r²SCAN gives the (100) surface of TiAl3 (I4/mmm) (D022 structure, 15.3 Å slab, relaxed in the 1×1 cell, cut between atomic planes 1.91 Å apart, with Ti and Al outermost on both sides, for the outermost Al atom) (remark: r2SCAN probably overstates the clean faces' magnetism) a vertical shift from the bulk lattice site (positive towards the vacuum) of 0.03 angstrom, a lateral displacement relative to the bulk-terminated position of 0.02 angstrom, a net Bader charge of -0.38 e and a nearest-neighbour Al-Al distance of 2.704 angstrom.
HSE06 predicts that an argon interstitial defect (Ar<sub>i</sub>) in cubic Sc<sub>2</sub>O<sub>3</sub> (atoms exchanged with reservoirs of the pure elements) (remark: a lower state may be missing; not checked against measurements) has a ΔH<sub>f</sub> (E<sub>F</sub> = E<sub>VBM</sub> + E<sub>g</sub>/2) of 5.90 eV, a q minimizing the formation energy E<sub>f</sub>(q) at E<sub>F</sub> = E<sub>g</sub>/2 above the VBM of 0.00 e, a formation energy in the 0 charge state with the Fermi level at the valence band maximum of 5.90 eV, a formation energy in the -1 charge state with the Fermi level at the valence band maximum of 11.14 eV and a formation energy in the -2 charge state with the Fermi level at the valence band maximum of 16.68 eV.
HSE06//r2SCAN+rVV10 predicts that the reaction HBr(g) → HBr(surface, split or whole) on HBr-adsorbed a-Al<sub>2</sub>O<sub>3</sub> (2.7 HBr/nm², initially bare surface) (cell area 1.11 nm²) (remark: not checked against measurements; a rebuilt layer, which a real surface needn't reach; one patch of a glass that a learned potential made) has a coverage-averaged reaction energy, 0 → this coverage of -1.76 eV and a coverage-averaged reaction energy, 0.9 nm⁻² → this coverage of -1.48 eV.
r2SCAN+rVV10//rev-vdW-DF2 predicts that CH<sub>3</sub>NC(CH<sub>3</sub>)NCH<sub>2</sub>O(a) → CH<sub>3</sub>NC(CH<sub>3</sub>)NCH<sub>2</sub>(a) + O(a) on the Cu(111) facet (remark: not checked against measurements) has a reaction energy E<sub>rxn</sub>, non-interacting separate adsorbates of 0.62 eV.
HISS predicts that an iridium substitutional on aluminum (IrAl) in AlN (total spin moment of 2 μB in the 0 charge state and 3 μB in the -1 charge state) (remark: such values missed their lab check) has an E<sub>rel</sub> (q = 0, from the q = -1 geometry) of 0.98 eV, a HR factor, q = 0, starting at the q = -1 geometry of 43, an accepting-mode phonon energy ħΩ for charge state 0, along the 0/-1 configuration coordinate of 19 meV, an E<sub>rel</sub> (q = -1, from the q = 0 geometry) of 1.11 eV, a HR factor, q = -1, starting at the q = 0 geometry of 46 and an accepting-mode phonon energy ħΩ for charge state -1, along the 0/-1 configuration coordinate of 21 meV.
r2SCAN on r2SCAN+rVV10 geometries predicts that the reaction Hf-N + H2 → Hf-H + H-N of one molecule with one Hf-N bond in amorphous Hf2Si2O5N2 (at one 2.01 Å bond picked for a low transition state, with the attacked Hf bonded to 3 O and 2 N, and the leaving N to 4 Hf at angles of 96°, 103° and 151° to the bond) (remark: the same calculation in r2SCAN+rVV10 missed its lab check on reaction energies; a learned potential made the glass; other bonds change too; the search is unsure in glasses with a metal; the attacked bond doesn't fully break) has an energy of reaction from the separated gas molecule and glass, negative when energetically favored of -0.16 eV.
r2SCAN+rVV10 gives polar orthorhombic (Pca21) Hf0.5Zr0.5O2 with Sc on 6.25% of the cation sites and H on 3.12% of the anion sites (stress-free, one quasi-random Hf15Zr15Sc2O62H2 cell) an effective coordination number around Sc of 6.9, an average first-shell bond length of Sc of 2.152 angstrom, an effective coordination number around Hf of 6.8, an average first-shell bond length of Hf of 2.130 angstrom, an effective coordination number around Zr of 6.7 and an average first-shell bond length of Zr of 2.143 angstrom.
r2SCAN+rVV10 predicts that a short-circuited Pt(111)/wurtzite Al<sub>0.67</sub>Sc<sub>0.33</sub>N(0001)/Pt(111) capacitor (8 cation planes thick, ordered alloy with zigzag chains of the rarer cation, fcc Pt strained to fit the film, single domain, with In in place of all the outermost cations at its top interface, polarized toward the top interface, at the interface that the polarization points away from) (remark: not checked against measurements) has a N<sub>contacts</sub>/A for Al(film)–Pt(electrode) of 18.1 per nm², a length of the shortest contact between aluminum in the film and platinum in the electrode of 3.03 angstrom and an average length of interfacial contacts between Al atoms of the film and Pt atoms of the electrode of 3.06 angstrom.
PBEsol (partly with r2SCAN force constants) + T-matrix and Boltzmann transport gives interstitial Ni in beta-Ga2O3 (C2/m) (charge +2, 2 unpaired electrons, no free-carrier scattering, 1e20 defects/cm³, 300 K, relaxation-time approximation) (remark: the same calculation in r2SCAN missed its lab check on dopants that give free carriers; the defect's scattering is probably a little low; leaves out scattering by the defect's spin or reorientation) a phonon frequency at 50% thermal conductivity accumulation of 1.8 THz and a Λ<sub>ph</sub> at 50% cumulative κ<sub>ph</sub> of 83 nm.
HSE06 gives an added Cl atom (bonded to 1 Ga at 2.19 Å and 1 Al at 2.58 Å with an angle of 138°; 0.9 Å into the amorphous Al2SiO5 from the interface at the Ga face (0001) of GaN) at a Ga dangling bond (backed by three N) with added Cl (charge 0; 0.1 Å into the GaN from the interface at the Ga face (0001) of GaN) in a stack of Al<sub>2</sub>SiO<sub>5</sub>/GaN(0001) stack (remark: one small model of the interface; includes a wider rearrangement of the stack) a chlorine partial atomic charge (IAO scheme, ground state) of -0.17 e.
HSE06 predicts that the nitrogen–niobium complex (N<sub>i</sub>–Nb<sub>Hf</sub>) in monoclinic HfO<sub>2</sub> (charge -1, spin 1/2, about C1 symmetry, nucleus: O with 1 N at 1.43 Å, 1 Nb at 2.00 Å and 3 Hf at 2.44 to 2.86 Å, part of the defect, 2.0 Å from the atom with the most spin) (remark: this charge is never the stable one) has a ¹⁷O Fermi contact term of 1.06 MHz, an anisotropic ¹⁷O hyperfine coupling constant b (A∥ = a + 2b) of 2.56 MHz, an eQV_zz/h at the ¹⁷O nucleus of -11.7 MHz, an EFG asymmetry parameter η of 0.36, a ∫(ρ↑ − ρ↓) dV over the atom's Voronoi cell of -0.005 electrons and a p contribution to the site's PAW-sphere spin magnetisation of -0.013 electrons.
RPBE gives BP (F-43m) (in tension along [100], other stresses relaxed) (remark: past the first instability in r2SCAN) a true stress in tension at 30% strain of 64.2 GPa, a true stress in tension at 32.5% strain of 65.1 GPa, a true stress in tension at 35% strain of 65.4 GPa, a true stress in tension at 37.5% strain of 64.7 GPa and a true stress in tension at 40% strain of 63.2 GPa.
r²SCAN predicts that an In atom (bonded to 5 O and 1 H; to 6 O without the defect; 1.92 Å from the defect) at an O vacancy holding two H (charge 0; as two H on metals; the missing O was bonded to 1 In and 2 Ga; nearest metals Ga at 2.0 Å, Ga at 2.2 Å, In at 2.3 Å, Ga at 2.8 Å and Ga at 3.5 Å) in amorphous In-Ga-O with In:Ga = 1:2 (remark: not checked against measurements; a learned potential made the glass; with the core hole its sign may differ) has an initial-state In 1s binding energy relative to the average for indium in the defect-free film of -0.37 eV and an initial-state In 1s core-level binding energy shift relative to the same atom in the defect-free structure of 0.28 eV.
ωB97X-D3(BJ) gives the transition state of the gas-phase protolysis RhF6 + HN(CH3)2 → Rh(N(CH3)2)F5 + HF (doublet path) (remark: spin-contaminated) a magnitude of the imaginary wavenumber of 217 1/cm, a Hirshfeld group charge Q of the atoms originating from the first reactant of -0.41 e and a net unpaired spin population on the atoms from the first reactant of 1.89.
ωB97M-V/C-PCM//B3LYP-D4 predicts that the aqueous cleavage of the Si-O bond of Si(OH)2-O in the ring Si(OH)2O(SiH2O)3 (a cluster model of SiO2) by HF with HCl (associative reaction path, 1 M etchant as a preformed complex, 3 added explicit waters) (remark: this method missed its lab check; the change with temperature is unreliable) has a log10(k<sub>Eyring</sub>/s⁻¹) per bond at 80 °C with 1 mol/L pre-associated etchant of 2.6.
r2SCAN with HSE06 band edges gives a calcium substitutional on magnesium (CaMg) in Al<sub>2</sub>MgO<sub>4</sub> spinel (Fd-3m) (atoms exchanged with reservoirs of the pure elements) (remark: not checked against measurements) a ΔH<sub>f</sub> (E<sub>F</sub> = E<sub>VBM</sub> + E<sub>g</sub>/2) of 0.72 eV and a q minimizing the formation energy E<sub>f</sub>(q) at E<sub>F</sub> = E<sub>g</sub>/2 above the VBM of 0.00 e.